Calculated properties

[HSE06] wolframite-type ScTaO4 (P2/c), Si substituting for O (next to 2 Sc and 1 Ta), 1 in 16: calculated maximum bandgap in the neighbourhood of the Fermi energy = 2.102 eV, calculated HOMO-LUMO gap = 1.153 eV
[DSH] YGaO3 (C2/c), Cl substituting for O (site 1 of 3), 1 in 24: calculated maximum bandgap in the neighbourhood of the Fermi energy = 3.520 eV, calculated HOMO-LUMO gap = 2.313 eV, cell spin magnetic moment = 1 μ_B, maximum site-projected spin moment = 0.076 μ_B